Computed values

Calculations on Y3ScIn2N6 (Pmmm) with HSE06 yield a mean electron effective mass of 0.21 m_e.
Calculations on Hg3S2Se (Cmc2_1, #36) with PBEsol yield a lowest optical phonon at the zone centre (negative if imaginary) of 22.55 cm⁻¹.
With mBEEF, we obtain for Zr2Ni3Ir (R-3m, #166) a density of states within about 0.4 eV of the Fermi level of 0.854 states/eV per atom.
With PBEsol, we obtain for a neutral Li interstitial in CdHg2Te3 (P3m1) (36-atom cell, from the pure elements) (remark: doubtful) a formation energy of -0.70 eV.
Calculations on a selenium atom occupying an iodine lattice site (Se_I) in ZrVI6 (P-31m, #162) (1 in 18) with LDA (remark: not the ground state; doubtful: the moment doesn't fit the electron count, so bands are partly filled on this k-mesh) yield a net spin moment of the cell of 7.46 μB and a largest spin moment on one atom of 2.618 μB.
With HSE06+D3(BJ), we obtain for ZrSn3Te4S4 (P2/m, #10) a theoretical band gap of 0.00 eV.
With HSE06, we obtain for cubic SrRuO3 (Pm-3m) a net magnetic moment of 0.40 μB/atom. Experiment gives SrRuO3 (orthorhombic perovskite, Pnma) a saturation moment per atom of 0.28 μB.
With HSE06, we obtain for a manganese atom occupying a hafnium lattice site (Mn_Hf) in HfTi3C2 (P-3m1, #164) (16.7% Mn) a density of states within about 0.4 eV of the Fermi level of 0.482 states/eV per atom, a spin polarisation near the Fermi level of -2.50 %, a net spin moment of the cell of 4.096 μB and a largest spin moment on one atom of 3.814 μB.